Computed values

According to PBEsol ΔSCF on r2SCAN+rVV10 geometries, a surface Ir atom (bonded to 9 Ir, and to O of the adsorbate; 1.2 Å below the adsorbate-free surface's top heavy atom) beside intact adsorbed Mo(CO)6 on 0.25 ML O(fcc)/Ir(111)-(2×2) (adsorbed at an areal density of 0.98/nm²) (remark: its lab check passed, but had no case like this; partly dissociated, with a bond stretched by over 18%; at best metastable, as a reacted form is lower; a bond of the surface opens) has an Ir 4f7/2 core-level binding energy (CLBE, Fermi-level reference, aligned to one measured peak) of 60.41 eV and an Ir 4f7/2 CLS relative to the substrate component of -0.40 eV.